First-principles data

According to r2SCAN+rVV10, Cs₂Sc₉Te₁₂ (P3̄1m, No. 162) has a surface energy of the most stable facet and termination of 0.30 J/m^2. According to r2SCAN, against HSE06's band edges, Li_Zn in CdZnS₂ (Pna2₁, No. 33) has a depth of the donor charge transition level from the CBM of 2.40 eV, an acceptor CTL w.r.t. VBM of 0.28 eV and a min(ET − EV, EC − ET) for the deepest defect level of 0.28 eV. According to DFT (r2SCAN), a (110) slab of Al₂Se₃ (aluminum selenide) (Cc, No. 9) (remark: may be polar) has a surface energy σ of 0.44 J/m^2. According to DFT (r2SCAN), Mg₂ZnN₂ (P6₃/mmc, No. 194) has an elastic shear modulus of 44 GPa and an elastic modulus (E) of 115 GPa. At the DFT (r2SCAN) level, Ti₈CdB₁₄Sb (P3m1, No. 156) shows a volumetric mass density of 5.30 g cm⁻³, an energy relative to the most stable decomposition products of 48 meV per atom, a cohesive energy Ec of 6.30 eV/atom and an electronic DOS g(EF) of 0.24 per eV per atom. According to DFT (r2SCAN), Zr₃TlC₂Sb (P3m1, No. 156) has a formation energy per atom of -0.73 eV/atom. At the DFT (r2SCAN) level, W₅ReSi₁₂ (Cmme, No. 67) shows an elastic shear modulus of 193 GPa and an elastic modulus (E) of 454 GPa. At the r2SCAN+rVV10 level, Sr16Ge3As2Te7 (P1) shows a bulk modulus B of 35 GPa. According to r2SCAN+rVV10, Cs₂PtTe₂S (C2/m, No. 12) has a formation energy per atom of -0.88 eV/atom. At the DFT (r2SCAN) level, TaPt₅Zn (P4/mmm, No. 123) shows a net spin moment of 0.00 μB per atom. According to optB86b-vdW, AuSb₁₆F₄₇ (P1, No. 1) has a computed band gap Eg of 2.83 eV. At the r2SCAN, of the electrons alone, at long wavelengths level, Li₄Sc₃Zr₇Ir₈Cu₃Sn₆Sb₄ (Cm, No. 8) shows a refraction index of 4.242 and a birefringence Δn of 0.026. At the r2SCAN+rVV10 level, Cd(SH)Br (101̄2) (P6₃mc, No. 186) (remark: perhaps lowered by a distortion) shows a surface energy σ of 0.31 J/m^2. According to DFT (r2SCAN), HoNiSi₂ (Immm, No. 71) has a formation energy per atom of -0.79 eV/atom. At the DFT (r2SCAN) level, Mg₅Ge₂Te₂ (Cmce, No. 64) shows a formation energy per atom of -0.48 eV/atom. According to hybrid DFT (HSE06), SnGe2Si2 (C2/m) has a computed band gap Eg of 0.23 eV.